* InGaZnO4 in the amorphous phase, O atom (bonded to 1 In, 1 Ga and 1 Zn; to 1 In, 1 Ga and 2 Zn without the defect; 2.58 Å from the defect) at an O vacancy holding one H (charge -1; as H on metal; the missing O was bonded to 3 In and 1 Zn; nearest metals In at 2.1 Å, Zn at 2.3 Å, In at 2.5 Å, In at 2.8 Å and Ga at 3.0 Å): r2SCAN (remark: such values missed their lab check; a learned potential made the glass; it may ionize in a larger cell; metals trap two of the electrons, and in HSE06 such forms are almost never as stable as charge +1; includes a lasting rearrangement of the glass) quadrupole coupling C_Q of ¹⁷O 5.10 MHz, field-gradient asymmetry η 0.43